DFT results

Crystal  Space group  Case  Theory  Volume [Å³ per atom]
Ni2MoVZr2Hf2  I4mm, #107  -  r²SCAN  17.3
SnGa4Sb2Te  I-42m, #121  external pressure of 2 GPa  PET-OMat-S (machine-learned potential)  29.3